Calculated properties

ωB97X-D3(BJ) run on oxidative addition of NH3 to Rh(hfac)(CO)2 in the gas phase, giving RhH(hfac)(NH2)(CO)2, hfac: hexafluoroacetylacetonate finished: N···H distance for the cleaved bond in the product = 2.51 Å, MBO(N···H) for the cleaved bond in the product = 0.02, distance between the newly bonded Rh and N atoms in the product = 2.00 Å, Mayer bond order (MBO) of the newly formed Rh–N bond in the product = 0.96, distance between the newly bonded Rh and H atoms in the product = 1.53 Å, Mayer bond order (MBO) of the newly formed Rh–H bond in the product = 0.90
transition-state theory with Eckart tunneling on CCSD(T)//ωB97X-D3(BJ) run on vapor-phase abstraction reaction of SiH(CH3)3 with chlorine atoms producing Si(CH3)3 and HCl (remark: this method's rates of abstraction were about tenfold off measurements; in ωB97M-V at 300 °C it's limited by collisions, so only an upper bound; overstated, as the saddle lies below the reactants) finished: log₁₀ of the second-order rate constant (cm³ molecule⁻¹ s⁻¹) in the infinite-pressure limit at 100 °C = -9.3, log₁₀ of the second-order rate constant (cm³ molecule⁻¹ s⁻¹) in the infinite-pressure limit at 200 °C = -9.3, log₁₀ of the second-order rate constant (cm³ molecule⁻¹ s⁻¹) in the infinite-pressure limit at 300 °C = -9.3, log₁₀ of the second-order rate constant (cm³ molecule⁻¹ s⁻¹) in the infinite-pressure limit at 400 °C = -9.2